We ran rev-vdW-DF2 on the reaction AlI3* → AlI2* + I* on Al-terminated Al3Ti(110) precovered with 8.6 CH3 per nm² (1.4 nm² cell) (remark: this method missed its lab check on clean surfaces' barriers; the layer has a lower arrangement that the search missed; the layer is metastable; only an estimate, as no saddle converged; it binds differently on the clean surface) and found that its coverage-induced shift of the transition-state energy from its clean-surface value, both relative to the gas phase is 4.47 eV.
We ran HSE06 on r2SCAN geometries on an O atom (bonded to 3 In and 1 Ga; 3.95 Å from the defect) at interstitial H (charge -1; as a hydroxyl; nearest metals In at 2.7 Å, In at 2.7 Å, In at 2.7 Å, In at 2.8 Å and Ga at 3.1 Å) in amorphous indium gallium zinc oxide with an atomic ratio of In:Ga:Zn = 3:1:1 (remark: such values missed their lab check; a learned potential made the glass; metals trap two of the electrons, and in HSE06 such forms are almost never as stable as charge +1; includes a lasting rearrangement of the glass) and found that its ¹⁷O quadrupolar coupling constant C_Q is 3.08 MHz.
When a gain peak (mostly the antisymmetric deformation of CH3 bonded to Si) in the infrared difference spectrum (after less before, reacting groups only, field normal to the surface, 20 cm-1 line width) of the step O-H* + SiMe3(NMe2) → O-SiMe3* + HNMe2 on OH/H-terminated AlN(101̄0) (one OH on each surface Al, one H on each surface N) (0.9 nm² cell) is calculated with r2SCAN+rVV10 (remark: the product may have lower forms), the harm. freq. is 1466 cm^-1.
When an O atom (bonded to 3 In and 1 Ga at 2.07 to 2.27 Å) in amorphous indium gallium zinc oxide with an atomic ratio of In:Ga:Zn = 3:2:1 (defect-free, quenched sample 7) is calculated with LAK on r2SCAN geometries (remark: such values missed their lab check; a learned potential made the glass), the ¹⁷O quadrupolar coupling constant C_Q is 2.48 MHz.